First-principles data

Nb₂WMo₂ (R3̄m, rhombohedral), (0001) slab, film thickness 4.6 Å
functional: PBEsol
mean distance to the nearest neighbour: 2.490 Å
distance between the film's outermost nuclei: 3.167 Å
shortest distance between two atoms: 2.428 Å

wurtzite CdS, (112̄0) slab, film thickness 4.2 Å
functional: PBE
mean distance to the nearest neighbour: 2.477 Å
distance between the film's outermost nuclei: 2.406 Å
shortest distance between two atoms: 2.477 Å